Computed values

Crystal; Case; Method; Remark; Result
formation of solid rhodium from RhH(CO)4(g) and 2 O2(g) with release of 4 CO2(g) and 1/2 H2(g); -; optB88-vdW//rev-vdW-DF2; this method missed its lab check, putting depositions too far uphill; "electronic reaction energy ΔEr -10.42 eV; reaction Gibbs energy at 200 °C with all gaseous species at partial pressures of 1 bar -10.76 eV; reaction Gibbs energy at 300 °C with all gaseous species at partial pressures of 1 bar -10.85 eV; reaction Gibbs energy at 400 °C with all gaseous species at partial pressures of 1 bar -10.94 eV"
bilayer of WSSe (S-W-Se from the bottom) on WSSe (Se-W-S from the bottom) sliding from AbA BcB to AbA CaC stacking; stacking written from the bottom layer up, anion sites capitalized; DFT-LDA; not checked against measurements; "in-plane lattice constant held at the single-layer value 3.191 Å; change in electrostatic potential difference across the slab (vacuum above minus vacuum below) 191.3 mV; switchable 2D sheet polarization (half the size of the change in dipole per area normal to the plane) 0.847 pC/m; E_barrier for interlayer sliding 19.24 meV per unit cell; interlayer sliding barrier per unit area 2.182 meV/Å^2; maximum shear stress along the interlayer sliding path 608 MPa"
a single Pt adatom on Cu(100); -; transition-state theory on r2SCAN+rVV10; "this method missed its lab check on barriers; the prefactor is assumed, and may be tenfold off"; "atomic exchange rate per path, adatom with surface atom, at 25 °C 0.064 s⁻¹; atomic exchange rate per path, adatom with surface atom, at 100 °C 34 s⁻¹; atomic exchange rate per path, adatom with surface atom, at 250 °C 45000 s⁻¹; atomic exchange rate per path, adatom with surface atom, at 400 °C 2.4e+06 s⁻¹"
SiHCl2 adsorbed on Si-terminated PtSi(011) (axes b < a < c) precovered with 5.1 F per nm²; 1.58 nm² cell; rev-vdW-DF2; this method missed its lab check on clean surfaces; "formation energy referenced to gas-phase HCl, SiH4 and H2 -2.04 eV; change in adsorption energy relative to the clean surface (positive = weaker binding) 0.58 eV"